formula; symmetry; theory; result
NbRu2; No. 227; GGA-PBEsol; bulk modulus 281 GPa
Ta3W5; No. 229; GGA-PBEsol; "lowest optical phonon at the zone centre (negative if imaginary) 142.6 cm⁻¹; electron-phonon coupling constant λ 0.192; electrons' mean free path at 300 K 23.53 nm"